Within r²SCAN+D3(BJ), monoclinic carbon tetrabromide (space group C2/c) (under 8 GPa pressure) is found to have a longest distance from C to its first shell of neighbours of 1.938 Å and a change in volume of -27.86 %.